First-principles data

Task: estimate the optB88-vdW//r2SCAN+rVV10 result for the reaction Co(C5H5)* + H2 → CoH(C5H5)* + H* (with that H on an atom that held the fragment) on amorphous HfO2 with 6.7 OH per nm² after the reaction O-H* + CoCp2 → O-Co(C5H5)* + CpH (simulation cell cross-section 1.19 nm²) (remark: not checked against measurements; one patch of a glass that a learned potential made; the precursor's own reaction is doubtful; the reference surface relaxed to a lower form).
Answer: ΔE‡ (from the adsorbed state) 0.78 eV, TS energy relative to separated reactants 0.69 eV and annealed-surface reaction energy, separated reactants to adsorbed products 0.35 eV

Task: estimate the rev-vdW-DF2//r2SCAN+rVV10 result for the reaction C2H5* → C2H4 + H* at a full inhibitor layer of iodoethane (bound by EtI → C2H5* + I*; 1.7 per nm²) on pristine (100) surface of TiN (simulation cell cross-section 1.78 nm²) (remark: r2SCAN+rVV10 missed its lab check on layers' densities and losses).
Answer: activation energy Ea 1.21 eV, reaction energy before product desorption 0.87 eV, overall reaction energy to the desorbed, non-interacting products 1.58 eV and byproduct desorption energy, E_des 0.71 eV